orthorhombic InZnTiMg [Pmmm, #47] by r²SCAN → elastic constant (C44) 60.4 GPa, elastic constant (C55) 67.1 GPa, elastic constant (C66) 66.9 GPa
monoclinic InAgGe₂O₆ [C2/c, #15] by r²SCAN → elastic constant (C11) 170 GPa, elastic constant (C12) 72.7 GPa, elastic constant (C13) 87.4 GPa, elastic constant (C22) 125 GPa, elastic constant (C23) 85.8 GPa, elastic constant (C33) 188 GPa